Simulation summary

| formula | symmetry | case | functional | N(E) within ~0.2 eV of E_F [states/eV per atom] |
|---|---|---|---|---|
| tetragonal PdSc3O (100) surface | No. 140 | d_slab = 12.1 Å | HSE06 | 0.533 |